DFT results

PBE predicts that ZrTaMoWSi8 (P2) (remark: doubtful: it includes the strain energy of another functional's geometry) has a ZrTaW2Si8–ZrTaMo2Si8 mixing energy (C222 endmembers as reference) of -0.360 meV atom⁻¹.